{"compound": "Sn2In7Ag3", "space_group": "P3m1, No. 156", "system": "Sn_In^{×} (site 2 of 7), 36-atom cell", "method": "DFT (r2SCAN)", "electronic density of states near the Fermi level (within about 0.4 eV) [states/eV per atom]": 0.372}